single Hf adatom on a free-standing pristine 1H-WS2 monolayer (saddle-point geometry for through-sheet diffusion) was studied in r²SCAN+rVV10, where its E_def of the sheet equals 9.83 eV.
Pb on Si's site in zinc-blende GeSi (F-43m) (ordered model, neutral, 1e20 defects/cm³) was studied in r²SCAN + T-matrix and Boltzmann transport (remark: this method missed its lab check; the real, disordered material conducts heat much less well), where its ⟨τ_ph-def⁻¹⟩ at 0.5 THz equals 0.072 ns⁻¹, its ⟨τ_ph-def⁻¹⟩ at 1 THz equals 2.2 ns⁻¹, its ⟨τ_ph-def⁻¹⟩ at 1.5 THz equals 110 ns⁻¹, its ⟨τ_ph-def⁻¹⟩ at 2 THz equals 100 ns⁻¹, its ⟨τ_ph-def⁻¹⟩ at 3 THz equals 53 ns⁻¹ and its ⟨τ_ph-def⁻¹⟩ at 4 THz equals 54 ns⁻¹.
The recoil ejection of Br from the surface of Si(111), with one H on each top Si atom, then modified (H replaced by Br: 7.8 per nm²) (kick along the outward normal to the Br atom, which has 1 Br-Si bond to the surface and is outermost, 1.15 nm² cell at 0 K, one trajectory after a recoil of 4.803 eV) was studied in r²SCAN molecular dynamics, where its restoring force on the bromine atom at t = 16.26 fs equals 2.36 eV/Å, its restoring force on the bromine atom at t = 35.26 fs equals 2.16 eV/Å, its restoring force on the bromine atom at t = 54.24 fs equals 1.89 eV/Å, its restoring force on the bromine atom at t = 82.06 fs equals 1.01 eV/Å and its restoring force on the bromine atom at t = 117.83 fs equals 0.43 eV/Å.
A Zn atom (with a share of the trapped electrons; neighbours O at 1.98, 2.17 and 2.20 Å; nearest metal In at 2.58 Å; 1.57 Å from the defect) at an O vacancy holding one H (charge -1; as H on metal; the missing O was bonded to 1 In, 1 Ga and 1 Zn; nearest metals Zn at 1.6 Å, In at 2.0 Å, Ga at 2.5 Å, Zn at 3.1 Å and Zn at 3.5 Å) in a-InGaZnO4 (cooling rate 270 K/ps) was studied in LAK on r²SCAN geometries (remark: such values missed their lab check; a learned potential made the glass; it may ionize in a larger cell; metals trap two of the electrons, and in HSE06 such forms are almost never as stable as charge +1; includes a lasting rearrangement of the glass), where its QCC C_Q for Zn-67 equals -26.4 MHz and its EFG tensor asymmetry equals 0.52.
the Ti-Rh compound Ti2Rh (I4/mmm) was studied in r²SCAN with spin–orbit coupling + Boltzmann transport (remark: the same calculation in r2SCAN missed its lab check), where its a-axis phonon-limited resistivity at 673 K equals 20.8 μΩ-cm, its electrical resistivity due to phonon scattering at 673 K, current along c equals 40.9 μΩ-cm and its ρ_ph,avg at 673 K (average over directions) equals 24.9 μΩ-cm.
interstitial Zn in amorphous CaMgSi2O6 (E_F − E_VBM = E_g/2) was studied in DD-PBE0 on r²SCAN geometries (remark: not checked against measurements; a learned potential made the glass), where its q of the most stable charge state equals 2 e.
An O atom (bonded to 1 In and 3 Ga; to 3 Ga without the defect; 2.65 Å from the defect) at an O vacancy (charge 0; the missing O was bonded to 2 In and 1 Ga; nearest metals In at 1.6 Å, Ga at 1.9 Å, In at 2.0 Å, Ga at 3.2 Å and Ga at 3.2 Å) in a-In–Ga–Zn–O with cation ratio In:Ga:Zn = 1:3:2 was studied in HSE06 on r²SCAN geometries (remark: such values missed their lab check; a learned potential made the glass), where its NQCC C_Q for ¹⁷O equals 4.02 MHz.
Within ωB97M-V//ωB97X-D3(BJ), NbOBr2⁻(g) → NbOBr⁻(g) + Br(g) (remark: not checked against measurements) is found to have a ΔE_diss(0 K) of 4.71 eV.
Within DFT (r2SCAN), an In atom (bonded to 6 O; 2.68 Å from the defect) at interstitial H (charge -1; as a hydroxyl; nearest metals Zn at 2.6 Å, In at 2.6 Å, In at 2.7 Å, Ga at 2.8 Å and Ga at 3.1 Å) in amorphous In-Ga-Zn oxide (In:Ga:Zn = 4:2:3) (remark: such values missed their lab check, which had only other elements; a learned potential made the glass; it may ionize in a larger cell; metals trap two of the electrons, and in HSE06 such forms are almost never as stable as charge +1) is found to have a ¹¹⁵In nuclear quadrupole coupling constant (C_Q) of 126 MHz and an EFG tensor asymmetry of 0.78.
Within DFT (r2SCAN), N trapped at a vacancy of Al in CuAl2 (I4/mcm) (N next to 4 Al) is found to have a lowest of the three local vibrational mode energies of N (host atoms fixed) of 67 meV, a N LVM energy (middle of 3 modes, fixed host) of 67 meV and a vibrational quantum hν of N in a rigid host (stiffest of three modes) of 76 meV.
Within DFT (r2SCAN), C on Al's site next to F on O's site in α-Al2O3 (R-3c) (charge +2, C1 symmetry, atom: the defect's C, with 3 O as neighbours) is found to have a largest principal self-force constant with all other atoms frozen of 68.0 eV/Å², a middle eigenvalue of the on-site force-constant matrix with all other atoms held fixed of 65.7 eV/Å² and a minimum principal value of the onsite force-constant tensor Φ_ii (all other atoms clamped) of 23.4 eV/Å².
Within DFT (LDA), wurtzite ZnO with Ca on 25% of the cation sites ((0001) film at -1% biaxial strain, one quasi-random Zn36Ca12O48 cell, single domain) (remark: not checked against measurements) is found to have a piezoelectric coefficient e33 of 1.61 C m⁻², a piezoelectric coefficient e31 of -0.67 C m⁻², a piezoelectric coefficient e15 of -0.51 C m⁻² and an effective thin-film piezoelectric coefficient e31,f of -1.80 C m⁻².
Within DFT (r2SCAN), an O atom (bonded to 3 Ga; 3.82 Å from the defect) at interstitial H (charge -1; as a hydroxyl; nearest metals Ga at 2.6 Å, Ga at 2.6 Å, In at 2.8 Å, Ga at 3.1 Å and Ga at 3.1 Å) in amorphous InGaO_x (In/Ga = 1/5) (remark: such values missed their lab check; a learned potential made the glass; metals trap two of the electrons, and in HSE06 such forms are almost never as stable as charge +1) is found to have a NQCC C_Q for ¹⁷O of 5.44 MHz and an EFG tensor asymmetry of 0.15.
Within RPBE, the (21-32) twin boundary of WC (WC structure) (remark: not checked against measurements) is found to have a work of separation of 4.30 J m⁻².
Al_Ti in the TiN(001)–m-HfO2(010)–TiN(001) capacitor stack with 7.5 surplus O per nm² (electrode plane in contact with the oxide, interface 1, first shell of 5 N + 1 O, defect coverage 9.4×10¹³ cm⁻²) was studied in DFT (PBEsol) (remark: one site in one model; not checked against measurements), where its formation energy at the electrode's Fermi level, against fcc Al and hcp Ti equals 1.66 eV.
the reaction cyclo[CH2CH2CH2CH2CH2]* → cyclo[CH2CH2CH2CH2CH]* + H* on Mo(110) was studied in rev-vdW-DF2 (remark: this method missed its lab check), where its E_TS − E_IS, with the adsorbed reactant as initial state equals 0.61 eV and its TS energy vs. gas-phase reactant equals 0.04 eV.
the acid hydrolysis of the Si–Br bond in Si(SiH3)3–Br (a cluster model of halogen-etched silicon) by H3O⁺ in aqueous solution (3 extra explicit H2O, [etchant] = 1 M, associative pathway) was studied in r²SCAN-D4/SMD//B3LYP-D4 (remark: this method missed its lab check; probably too high, as the hydronium must stay beside the bond), where its ΔG(separated reactants → intermediate adduct) at 25 °C equals 63.1 kJ mol⁻¹ and its relative Gibbs energy of the post-reaction complex (25 °C, separated reactants as zero) equals 53.7 kJ mol⁻¹.
An O atom (bonded to 4 In; 2.70 Å from the defect) at interstitial H (charge -1; as a hydroxyl; nearest metals In at 2.3 Å, In at 2.4 Å, In at 2.4 Å, In at 2.8 Å and In at 2.9 Å) in a-In–Ga–Zn–O with cation ratio In:Ga:Zn = 3:1:2 was studied in DFT (r2SCAN) (remark: not checked against measurements; a learned potential made the glass; it may ionize in a larger cell; metals trap two of the electrons, and in HSE06 such forms are almost never as stable as charge +1; without the cell's charged background, about 0.2 eV higher per unit of positive charge; with the core hole its sign may differ), where its ΔE_B(O 1s, initial state) with respect to the pristine-film O average equals 0.30 eV and its ΔE_B(O 1s, initial state) with respect to the same site in the defect-free cell equals 0.18 eV.
The ligand transfer Cl* + HCOOH → HCOO* + HCl, which hands HCOO to a top Ni atom (originally bonded to 5 Cl) on NiCl2 (10-14) (surface unit cell of 1.44 nm²) was studied in HSE06-D3(BJ)//r²SCAN+rVV10 (remark: not checked against measurements), where its E_ads before reaction (negative = bound) equals -0.89 eV, its ΔE (separated reactants → separated products) equals 0.52 eV, its E(adsorbed products) − E(separated reactants) equals 0.27 eV and its product desorption energy equals 0.25 eV.
Within DFT (r2SCAN), a Zn atom (bonded to 5 O; to 4 O without the defect; 3.72 Å from the defect) at an O vacancy holding one H (charge +1; as H on metal; the missing O was bonded to 2 In and 1 Zn; nearest metals In at 1.8 Å, Zn at 1.9 Å, In at 2.1 Å, In at 3.3 Å and Zn at 3.4 Å) in a-In–Ga–Zn–O with cation ratio In:Ga:Zn = 3:1:1 (remark: not checked against measurements; a learned potential made the glass; includes a lasting rearrangement of the glass; without the cell's charged background, about 0.2 eV higher per unit of positive charge; with the core hole its sign may differ) is found to have a ΔE_B(Zn 1s, initial state) with respect to the pristine-film Zn average of -0.12 eV and a ΔE_B(Zn 1s, initial state) with respect to the same site in the defect-free cell of 0.04 eV.
A Mo atom (in Cl2Mo; bonded to 2 Cl, and to 4 Ru of the surface) of the adsorbed product of the step MoCl3* → MoCl2* + Cl* (earlier: MoCl5 dissociates at its bond to Cl, then the fragment gives Cl to the face) on bare Ru(0001) surface (adsorbed at an areal density of 0.99/nm²) was studied in r²SCAN ΔSCF on r²SCAN+rVV10 geometries (remark: not checked against measurements; the product may have lower forms; less sure for a transition metal in a compound), where its Mo 3d5/2 core-level shift vs. Mo bonded to 6 C in gaseous molybdenum hexacarbonyl (adsorbate-free surface work function added) equals -1.70 eV, its initial-state part of the Mo 3d5/2 shift (relative to Mo bonded to 6 C in gaseous hexacarbonylmolybdenum, after adding the adsorbate-free surface's work function) equals 1.45 eV and its final-state (screening) part of the Mo 3d5/2 shift (relative to Mo bonded to 6 C in gaseous hexacarbonylmolybdenum, after adding the adsorbate-free surface's work function) equals -3.15 eV.
Within r²SCAN + dilute-defect thermodynamics, the Al-Ta compound Al3Ta (I4/mmm) (TiAl3-type (D0_22), 0.2 at.% Al-rich) (remark: this method missed its lab check on diffusion in compounds) is found to have an apparent activation energy for diffusion parallel to c by the Al vacancy mechanism at 300 °C, formation and migration energies combined of 3.52 eV, an apparent c-axis diffusion activation energy at 300 °C, Al antisite–vacancy complex mechanism, formation plus migration of 6.27 eV, an apparent c-axis diffusion activation energy at 300 °C, Ta antisite–vacancy complex mechanism, formation plus migration of 7.02 eV, an effective activation energy of Al interstitial diffusion along the c axis at 300 °C (formation + migration) of 5.43 eV and an effective activation energy of Ta interstitial diffusion along the c axis at 300 °C (formation + migration) of 9.37 eV.
Within r²SCAN + T-matrix and Boltzmann transport, rhenium substituting for gallium (Re_{Ga}) in GaAs (gallium arsenide) (charge state q = 0) (remark: this method missed its lab check) is found to have a threshold defect concentration (10% decrease in lattice thermal conductivity κ_lat, 300 K) of 2.2e+19 cm^-3 and a threshold defect concentration (50% decrease in lattice thermal conductivity κ_lat, 300 K) of 2.9e+20 cm^-3.
Within optB88-vdW//rev-vdW-DF2, the reaction CoCl2(g) → Co(s) + Cl2(g) (remark: this method missed its lab check, putting depositions too far uphill) is found to have a ΔE_rxn (electronic) of 0.39 eV, a Gibbs free energy change at 200 °C for gaseous reactants and products each at 1 bar of 0.61 eV, a Gibbs free energy change at 300 °C for gaseous reactants and products each at 1 bar of 0.65 eV and a Gibbs free energy change at 400 °C for gaseous reactants and products each at 1 bar of 0.70 eV.
Substitutional Sb solute on the P site at a coherent (111) twin boundary in InP (indium phosphide) (F-43m) (rotation twin, q = 0) was studied in r²SCAN (VASP) (remark: not checked against measurements; no larger than its uncertainty), where its change in the fault energy per 1% of sites (of the P sites, estimated for a dilute random solution) equals 0.1 mJ/m².
gaseous CH2(SiCl3)2 (name: bis(trichlorosilyl)methane) was studied in ωB97X-D3(BJ), where its internuclear distance of the Si–Cl bond equals 2.027 angstrom, its internuclear distance of the C–Si bond equals 1.846 angstrom and its internuclear distance of the C–H bond equals 1.095 angstrom.
Within scalar-relativistic ωB97M-V, an isolated pair of neutral Ne and Re atoms (lowest electronic state found, relative to the separate atoms) (remark: not checked against measurements) is found to have an E_int at R = 0.6 Å of 597.1 eV, an E_int at R = 0.7 Å of 337.2 eV and an E_int at R = 0.8 Å of 200.6 eV.
the Si(NHSiH3)2(OH)-NHSiH3 + 2 HF reaction in water (Si–N cleavage, silicon nitride cluster model) (1 M pre-complexed etchant, +3 explicit H2O, associative route) was studied in ωB97M-V/SMD//B3LYP-D4 (remark: this method missed its lab check; ωB97M-V's Si-N barriers are far below those from measured etch rates), where its overall free-energy barrier ΔG‡ (25 °C, largest climb from the reactants or any earlier minimum) equals 39.6 kJ mol⁻¹ and its log10(k_Eyring/s⁻¹) per bond at 25 °C with 1 mol/L pre-associated etchant equals 5.9.
Within r²SCAN on HSE06 geometries, interstitial Fe in 4H-SiC (P63mc) (4H polytype, charge 0, spin 1, about C3v symmetry, nucleus: Fe with 4 C at 1.83 to 2.05 Å and 6 Si at 2.21 to 2.33 Å, part of the defect and with the most spin) (remark: transition-metal guests' couplings missed their lab check; the orbital term is left out, and may be large) is found to have an isotropic component of the ⁵⁷Fe A tensor of -8.63 MHz and a ⁵⁷Fe dipolar hyperfine parameter A_dip (A∥ = A_iso + 2A_dip) of 2.52 MHz.
Be/Sb co-substituted rutile TiO2 (1 Be and 2 Sb per 8 f.u., each replacing one Ti) (most stable configuration found, cell and ions fully relaxed, P1 symmetry, ideal rutile axes (a ≤ b)) was studied in DFT (PBEsol) (remark: the same calculation in PBEsol on the r2SCAN+rVV10 structure missed its lab check; the rutile cell is partly reconstructed), where its ε_∞ along a equals 5.49, its high-frequency relative permittivity ε_∞ in the b direction equals 5.58 and its high-frequency relative permittivity parallel to the c axis equals 6.14.
the reaction Rh(C2H4)2(Cp)* → Rh(cyclo[CCHCHCHCH])(C2H4)2* + H* on Rh(111) precovered with 10.2 O per nm² (1.57 nm² surface supercell) was studied in rev-vdW-DF2 (remark: this method missed its lab check on clean surfaces' barriers; includes a transfer of charge that depends on the cell, and is probably overstated), where its E_TS − E_IS, with the adsorbed reactant as initial state equals 0.57 eV.
The band of the bend of OH bonded to Mo (one mode per cell) at the reacting site after the step O-MoCl4* + H2O + H2O → O-MoCl3(OH)* + HCl + H2O (earlier: MoCl5 binds at O-H and loses Cl as HCl) on α-cristobalite SiO2(101) with 4.9 single silanols per nm² (1.6 nm² cell) was studied in rev-vdW-DF2 (remark: not checked against measurements; the product may have lower forms), where its surface-normal component of the infrared intensity per cell equals 28 km/mol.